Simulation summary

Formula; Symmetry; Theory; Result
alluaudite-type CdIn₂NaO₁₂P₃; -; r2SCAN; "n(P 3p) per atom summed over filled states 1.0; occupied P 3p band center relative to the valence band maximum -4.85 eV; n(O 2p) per atom summed over filled states 5.0; occupied O 2p band center relative to the valence band maximum -2.61 eV"
Ag3NpSe4; C2/m; r2SCAN; "n(Ag 4d) per atom summed over filled states 9.8; Ag 4d-band center vs. E_F (occupied states) -3.92 eV; n(Np 6d) per atom summed over filled states 2.3; n(Np 5f) per atom summed over filled states 4.0; Np 5f-band center vs. E_F (occupied states) -1.38 eV; n(Se 4p) per atom summed over filled states 4.6"
InScTi₂; Ama2; r2SCAN; "n(In 5p) per atom summed over filled states 2.9; In 5p-band center vs. E_F (occupied states) -2.13 eV"
Bi₂HgK₂Rb₂; R3̄m; r2SCAN+rVV10; "n(Rb 4p) per atom summed over filled states 6.0; occupied Rb 4p band center relative to the valence band maximum -12.13 eV; n(K 3p) per atom summed over filled states 6.0; occupied K 3p band center relative to the valence band maximum -14.73 eV; n(Hg 5d) per atom summed over filled states 9.9; occupied Hg 5d band center relative to the valence band maximum -7.09 eV"
alpha-ferrous molybdate; C2/m; r2SCAN+U; "n(Fe 3d) per atom summed over filled states 6.1; occupied Fe 3d band center relative to the valence band maximum -3.66 eV; n(Mo 4d) per atom summed over filled states 3.3; occupied Mo 4d band center relative to the valence band maximum -5.89 eV; n(O 2p) per atom summed over filled states 4.9; occupied O 2p band center relative to the valence band maximum -4.40 eV"
Ce₂CrNa₃S₆; C2/m; r2SCAN; "n(Ce 5d) per atom summed over filled states 1.7; n(Ce 4f) per atom summed over filled states 1.2; Ce 4f-band center vs. E_F (occupied states) -0.43 eV; n(Cr 3d) per atom summed over filled states 4.6; Cr 3d-band center vs. E_F (occupied states) -3.42 eV; n(S 3p) per atom summed over filled states 4.8"
LiPaCl6; C2/m; r2SCAN+rVV10; "n(Pa 6d) per atom summed over filled states 2.5; n(Pa 5f) per atom summed over filled states 1.6; occupied Pa 5f band center relative to the valence band maximum -1.05 eV; n(Cl 3p) per atom summed over filled states 5.3; occupied Cl 3p band center relative to the valence band maximum -1.31 eV"
α-manganese sulphate; -; r2SCAN+U; "n(Mn 3d) per atom summed over filled states 5.1; occupied Mn 3d band center relative to the valence band maximum -2.04 eV; n(S 3p) per atom summed over filled states 1.2; occupied S 3p band center relative to the valence band maximum -7.23 eV; n(O 2p) per atom summed over filled states 5.0; occupied O 2p band center relative to the valence band maximum -4.01 eV"
PdAu2Ga8; C2/m; r2SCAN; "n(Pd 4d) per atom summed over filled states 9.2; Pd 4d-band center vs. E_F (occupied states) -4.14 eV; n(Au 5d) per atom summed over filled states 9.5; Au 5d-band center vs. E_F (occupied states) -5.62 eV; n(Ga 4s) per atom summed over filled states 1.2; Ga 4s-band center vs. E_F (occupied states) -6.09 eV"
Ga₁₂MnY₃; P4/mmm; r2SCAN; "n(Ga 4p) per atom summed over filled states 2.0; Ga 4p-band center vs. E_F (occupied states) -3.56 eV"
MgCd2Se2S; Cmc21; r2SCAN+rVV10; "n(Cd 4d) per atom summed over filled states 10; occupied Cd 4d band center relative to the valence band maximum -7.52 eV; n(Se 4p) per atom summed over filled states 5.3; occupied Se 4p band center relative to the valence band maximum -1.65 eV; n(S 3p) per atom summed over filled states 5.3; occupied S 3p band center relative to the valence band maximum -2.10 eV"
SeTa₂Te₃; P6̄m2; r2SCAN+rVV10; "n(Se 4p) per atom summed over filled states 4.4; Se 4p-band center vs. E_F (occupied states) -3.28 eV"
Ga₆Sn; P4/nbm; r2SCAN; "n(Sn 5p) per atom summed over filled states 1.9; Sn 5p-band center vs. E_F (occupied states) -3.47 eV"
CaGa₂O₆V; C2/c; r2SCAN+U; "n(Ga 4s) per atom summed over filled states 0.5; occupied Ga 4s band center relative to the valence band maximum -7.14 eV; n(Ga 4p) per atom summed over filled states 0.7; occupied Ga 4p band center relative to the valence band maximum -5.00 eV; n(V 3d) per atom summed over filled states 3.0; occupied V 3d band center relative to the valence band maximum -3.75 eV"
CoTe₈Ti₄; C2/m; r2SCAN+rVV10; "n(Co 3d) per atom summed over filled states 7.8; Co 3d-band center vs. E_F (occupied states) -2.14 eV; n(Ti 3d) per atom summed over filled states 2.9; Ti 3d-band center vs. E_F (occupied states) -2.42 eV; n(Te 5s) per atom summed over filled states 1.8; Te 5s-band center vs. E_F (occupied states) -11.62 eV"
CrCuIn₂Rh₄; P4/mmm; r2SCAN; "n(In 5s) per atom summed over filled states 1.1; In 5s-band center vs. E_F (occupied states) -6.36 eV; n(In 5p) per atom summed over filled states 2.1; In 5p-band center vs. E_F (occupied states) -3.56 eV"
C₂H₂N₄O₃; P2₁/c; r2SCAN+rVV10; "n(N 2p) per atom summed over filled states 3.1; occupied N 2p band center relative to the valence band maximum -6.01 eV"
Y3Sb2S; Immm; r2SCAN+rVV10; "n(Y 4d) per atom summed over filled states 2.0; n(Sb 5s) per atom summed over filled states 1.5; Sb 5s-band center vs. E_F (occupied states) -9.86 eV; n(Sb 5p) per atom summed over filled states 3.9; Sb 5p-band center vs. E_F (occupied states) -2.95 eV; n(S 3p) per atom summed over filled states 4.7"
BaPd6Ge4; P-6m2; r2SCAN; "n(Ge 4p) per atom summed over filled states 2.8; Ge 4p-band center vs. E_F (occupied states) -3.85 eV"
wurtzite zinc(II) sulfide; -; r2SCAN; "n(Zn 3d) per atom summed over filled states 10; occupied Zn 3d band center relative to the valence band maximum -6.14 eV; n(S 3p) per atom summed over filled states 5.2; occupied S 3p band center relative to the valence band maximum -2.63 eV"
CoSc₆Te₅; C2/m; r2SCAN+rVV10; "n(Te 5p) per atom summed over filled states 4.7; Te 5p-band center vs. E_F (occupied states) -3.69 eV"
Ba₃Bi₄Pt₂; C2/m; r2SCAN+rVV10; "n(Ba 5p) per atom summed over filled states 6.0; Ba 5p-band center vs. E_F (occupied states) -13.88 eV; n(Pt 5d) per atom summed over filled states 9.3; Pt 5d-band center vs. E_F (occupied states) -2.81 eV; n(Bi 6s) per atom summed over filled states 1.8; Bi 6s-band center vs. E_F (occupied states) -11.06 eV"
Al₂BaSn₂Sr₂; Immm; r2SCAN; "n(Sn 5p) per atom summed over filled states 3.7; Sn 5p-band center vs. E_F (occupied states) -1.80 eV"
Zr2TiNiPd3As4; Pm; r2SCAN; "n(Pd 4d) per atom summed over filled states 9.2; Pd 4d-band center vs. E_F (occupied states) -3.78 eV; n(As 4s) per atom summed over filled states 1.6; As 4s-band center vs. E_F (occupied states) -12.06 eV; n(As 4p) per atom summed over filled states 3.8; As 4p-band center vs. E_F (occupied states) -4.14 eV"